crystal & space group & system & method & work function φ [eV] \\
\hline
Al$_3$Cu$_2$Ta$_3$ & P3m1 & (11$\bar{2}$0)-oriented surface, slab thickness = 8.7 Å & PBEsol & 4.41 \\
Pt$_5$Ru & P4/mmm & (110)-oriented surface, slab thickness = 7.7 Å & PBEsol & 5.64 \\
GeNiZr & Pnma & (001)-oriented surface, slab thickness = 7.3 Å & LDA & 3.76 \\
Cr$_3$VW$_2$ & P4/mmm & (110)-oriented surface, slab thickness = 6.3 Å & r2SCAN & 4.92 \\
AgPd$_5$Sc$_4$ & P4/mmm & (110)-oriented surface, slab thickness = 7.0 Å & PBEsol & 3.98 \\
Cu$_2$PdPt & Fm$\bar{3}$m & (110)-oriented surface, slab thickness = 6.3 Å & r2SCAN & 5.22 \\
KNi$_2$P$_2$Sb$_2$ & Immm & (100)-oriented surface, slab thickness = 9.4 Å & LDA & 4.07 \\
Co$_2$MgZr & Fm$\bar{3}$m & (110)-oriented surface, slab thickness = 6.5 Å & PBEsol & 4.15 \\